Simulation summary

At the DFT-HSE06 level, a neutral Pd vacancy (site 3 of 3) in Sr2Pd4GeAs3 [P-4m2] (simulation box of 30 atoms) shows a density of states within about 0.4 eV of the Fermi level of 0.407 states/eV per atom.